{"compound": "bare Ru(0001) substrate", "system": "ordered monolayer of the thiol C2H6S (R-SH → RS* + ½ H2, R = ethyl), surface density 3.97 molecules per nm², 1 in each cell", "method": "optB88-vdW on rev-vdW-DF2 geometries", "remark": "not checked against measurements", "reaction energy per molecule (from the uncoated surface and the gas, negative if favourable) [eV]": -2.21}
{"compound": "gas-phase dissociative electron attachment e⁻ + SiF3(OMe) → SiF3⁻ + OCH3", "method": "B2GP-PLYP-D3(BJ)//ωB97X-D3(BJ)", "remark": "not checked against measurements", "thermochemical threshold energy at 0 K [eV]": 3.07}
{"compound": "dissociative ionization of gaseous C(OH)₂ by electron impact to give C(OH) + OH⁺ + 2 e⁻", "method": "ωB97M-V//ωB97X-D3(BJ)", "remark": "not checked against measurements", "thermochemical threshold energy at 0 K [eV]": 17.68}
{"compound": "the intermediate in the aqueous oxidation of the Si-Ge bond of SiH3-GeH3 (a cluster model of SiGe) by HO2⁻", "system": "3 further explicit waters, etchant at 1 mol/L, multistep oxidation; at this point: adduct", "method": "ωB97M-V/SMD//B3LYP-D4", "Si-Ge Wiberg bond order (bond to the leaving group)": 0.72, "intrinsic atomic orbital charge on the central Si [e]": 0.71, "intrinsic atomic orbital charge on the leaving Ge [e]": -0.02, "Si-O Wiberg bond order (new bond)": 0.41}
{"compound": "gas-phase Rh(CH₂CHCH₂)(CO)₂ + CH₃CH₂I → Rh(CH₂CHCH₂)(C₂H₅)I(CO)₂ oxidative addition transition state", "system": "on the singlet potential energy surface", "method": "ωB97X-D3(BJ)", "magnitude of the imaginary frequency [cm-1]": 464, "total Hirshfeld charge on the first reactant's atoms [e]": 0.03}
{"compound": "InAs", "space_group": "F-43m", "system": "in tension along [111], other stresses relaxed", "method": "r²SCAN", "volume change (at 1% tensile strain) [%]": 0.5, "volume change (at 2.5% tensile strain) [%]": 1.4, "volume change (at 5% tensile strain) [%]": 2.9, "volume change (at 7.5% tensile strain) [%]": 4.5, "volume change (at 10% tensile strain) [%]": 6.3, "volume change (at 12.5% tensile strain) [%]": 8.2}
{"compound": "bare Cu(111)", "system": "reaction BuNH2 → C4H10N* + H* (by C-H scission; BuNH2 = butylamine), 0.88 nm² cell, gas at 10 Pa", "method": "transition-state theory on optB88-vdW//r2SCAN+rVV10", "remark": "r2SCAN+rVV10 missed its lab check on sticking probabilities", "Arrhenius activation energy of the reaction from the adsorbed state (250 °C) [eV]": 1.12, "log10 of the rate constant of the reaction from the adsorbed state in s⁻¹ (250 °C)": 2.7, "log10 of the reaction probability per collision (250 °C)": -5.2}
{"compound": "MoOCl₃ + CH₃OH → Mo(CH₃O)(OH)Cl₃ (addition, gas phase)", "method": "PW6B95-D3(BJ)//ωB97X-D3(BJ)", "remark": "not checked against measurements", "activation enthalpy at 298 K (from separated reactants, doublet path) [kJ/mol]": 62.6}
{"compound": "isolated neutral Ge–Ag diatomic system", "system": "lowest electronic state identified", "method": "scalar-relativistic r2SCAN", "highest occupied orbital energy (1.3 Å apart) [eV]": -5.03, "highest occupied orbital energy (1.4 Å apart) [eV]": -4.91, "highest occupied orbital energy (1.5 Å apart) [eV]": -4.81, "highest occupied orbital energy (1.6 Å apart) [eV]": -4.61, "highest occupied orbital energy (1.8 Å apart) [eV]": -4.50, "highest occupied orbital energy (2 Å apart) [eV]": -4.45}
{"compound": "hydroxylated α-Al2O3(0001), with 15.3 bridging OH per nm²", "system": "band of the bend of OH bonded to two Al (the 3rd highest in wavenumber of 4 such; 2 modes per cell) at the reacting site before the step O-H* + O-MoF5* → (O)2MoF4* + HF (earlier: MoF6 binds at O-H and loses F as HF), 1.4 nm² cell", "method": "rev-vdW-DF2", "remark": "not checked against measurements; less sure, as it couples to atoms that were held", "infrared intensity (per cell, field normal to the surface) [km/mol]": 13}
{"compound": "antipolar orthorhombic Pbca ZrO₂ with a calcium cation fraction of 3.12% and a compensating oxygen-vacancy concentration of 1.56% of O sites", "system": "film constrained in plane to the (001) net of the polar phase, biaxially strained by -3%, own lowest-energy orientation, alloy modeled by one Zr₃₁CaO₆₃ SQS", "method": "r²SCAN", "remark": "not checked against measurements", "energy relative to the polar Pca21 film [meV per formula unit]": -78.8}
{"compound": "a-InGaZnO (In:Ga:Zn = 2:1:1)", "system": "O atom (neighbours Ga at 1.86 Å (which has 4 O), Ga at 1.98 Å (5 O), In at 2.19 Å (6 O)), quenched sample no. 6, free of defects", "method": "HSE06 ΔSCF on r2SCAN geometries", "remark": "not checked against measurements; a learned potential made the glass", "core-level O 1s binding-energy shift (relative to its element's mean in the defect-free film) [eV]": 0.12}
{"compound": "interfacial Zn in the Cu(111)/two-layer graphene coincidence supercell", "system": "1 solute per 0.66 nm², 12:13 surface-cell coincidence, twist 16.1°, graphene strain -1.5% and -1.5%", "method": "r2SCAN+rVV10", "remark": "not checked against measurements; an idealized interface, with no sites tried inside the graphene", "free-surface segregation energy from a substitutional site in bulk Cu (negative if bound) (solute on the Cu fracture surface) [eV]": -0.25}
{"compound": "the aqueous oxidation of the Si-H bond of Si(SiH3)3-H (a cluster model of silicon) by H2O2 with HCl", "system": "3 further explicit waters, etchant at 1 mol/L, its parts already together, one-step oxidation", "method": "LC-ωPBE-D3(BJ)/SMD//B3LYP-D4", "remark": "this method missed its lab check", "Gibbs energy barrier at 25 °C (largest rise from the reactants or any minimum reached first) [kJ/mol]": 159.7, "log10 of the Eyring rate per bond in s⁻¹ (25 °C, 1 mol/L of preassociated etchant)": -15.2}
{"compound": "C₆H₆/β-Mo₂N(001) (mixed Mo/N termination)", "method": "optB88-vdW//rev-vdW-DF2", "remark": "the same calculation in rev-vdW-DF2 missed its lab check", "adsorption energy (negative if bound) [eV]": -2.49, "formation energy (against CH4(g) and H2(g)) [eV]": 3.79}
{"compound": "NiAl", "space_group": "Pm-3m", "system": "Al on Ni's site paired with one Ni vacancy", "method": "GGA-PBEsol", "remark": "the same calculation in r2SCAN missed its lab check on diffusion in compounds", "effective formation energy (stoichiometric crystal at 300 °C) [eV]": 2.72}
{"compound": "a-InGaZnO (In:Ga:Zn = 10:1:1)", "system": "O atom (bonded to 4 In at 2.18 to 2.36 Å), quenched sample no. 2, free of defects", "method": "HSE06 on r2SCAN geometries", "remark": "such values missed their lab check; a learned potential made the glass", "quadrupole coupling C_Q of ¹⁷O [MHz]": -2.56}
{"compound": "gas-phase ion-pair formation e⁻ + SiMe2(OMe)2 → SiMe2(OMe)⁺ + OCH3⁻ + e⁻", "method": "r2SCAN-D4//ωB97X-D3(BJ)", "remark": "not checked against measurements", "thermochemical threshold energy at 0 K [eV]": 9.53}
{"compound": "*CH₃CH₂CH₃ → *CH₃CH₂CH₂ + *H over Mo(111)", "method": "RPBE//rev-vdW-DF2", "remark": "not checked against measurements", "reaction energy (each species adsorbed separately) [eV]": -0.01}
{"compound": "amorphous Si₃N₄ with surface densities of 4.3 NH₂ and 4.3 NH per nm²", "system": "reaction Ru(PhEt)(Et-chd) → Ru(PhEt)* + Et-chd (Ru(PhEt)(Et-chd) = (1-ethyl-1,4-cyclohexadiene)(ethylbenzene)ruthenium), 1.16 nm² supercell, gas pressure 10 Pa", "method": "transition-state theory on r2SCAN+rVV10", "remark": "this method missed its lab check on sticking probabilities; a lower path may exist; an approximate top, which may be no true saddle; crowded by its periodic images; its edge-sharing tetrahedra may be unusually reactive; one patch of a glass that a learned potential made; the slab has a lower form", "log10 of the net rate per site in s⁻¹, ignoring competing reactions (150 °C)": -13.9, "log10 of the net rate per site in s⁻¹, ignoring competing reactions (250 °C)": -10.6, "log10 of the net rate per site in s⁻¹, ignoring competing reactions (350 °C)": -8.7, "log10 of the net rate per site in s⁻¹, ignoring competing reactions (450 °C)": -7.3}
{"compound": "Σ21(42̄1) STGB (tilt axis [112̄]) in fcc-Al", "method": "RPBE", "remark": "not checked against measurements", "work of separation [J/m²]": 1.37}
{"compound": "a-SiO₂ (4.1 OH/nm²)", "system": "band of the O-H stretch of weakly hydrogen-bonded OH bonded to Si (one mode per cell) at the reacting site before the step O-H* + O-Hf(NEtMe)3* → (O)2Hf(NEtMe)2* + HNEtMe (earlier: Hf(NEtMe)4 binds at O-H and loses NEtMe as HNEtMe), 1.5 nm² per periodic cell", "method": "rev-vdW-DF2", "remark": "such values missed their lab check in r2SCAN+rVV10; one small patch, and a learned potential made the glass", "harmonic wavenumber [cm-1]": 3595}
{"compound": "near-interface C dangling bond with three Si back-bonds at SiO₂ on both polar faces of 4H-SiC, in model 4", "system": "0.8 Å into the 4H-SiC from interface 2, the C face, (000-1), of 4H-SiC against SiO2, total charge 0, reaction: C• + H2 → C-H + H", "method": "r²SCAN", "remark": "one path at one site in one model; the same calculation in HSE06 missed its lab check", "energy of the initial state relative to the neutral dangling bond alone and H2 in the gas [eV]": 0.27, "energy of the transition state relative to the neutral dangling bond alone and H2 in the gas [eV]": 0.87, "energy of the final state relative to the neutral dangling bond alone and H2 in the gas [eV]": 0.33, "reaction energy from separated reactants to separated products [eV]": 0.32}
{"compound": "hydroxylated monoclinic ZrO₂ (1̄11) surface with a bridging OH density of 4.5 nm⁻²", "system": "reaction O-H* + Ru(tmm)(CO)3 → O-Ru(CO)3(tmm·H)* (Ru(tmm)(CO)3 = tricarbonyl(trimethylenemethane)ruthenium) at a full inhibitor layer of butanethiol (bound by BuSH + OH* → C4H9S* + H2O; 3.0 per nm²), 1.33 nm² supercell, gas pressure 10 Pa", "method": "transition-state theory on rev-vdW-DF2//r2SCAN+rVV10", "remark": "not checked against measurements; other bonds change too; the product can fall back, so it assumes a further step that takes 1 s; with estimated vibrations", "log10 of the net rate per site in s⁻¹, ignoring competing reactions (150 °C)": -15.5, "log10 of the net rate per site in s⁻¹, ignoring competing reactions (250 °C)": -15.1, "log10 of the net rate per site in s⁻¹, ignoring competing reactions (350 °C)": -14.8}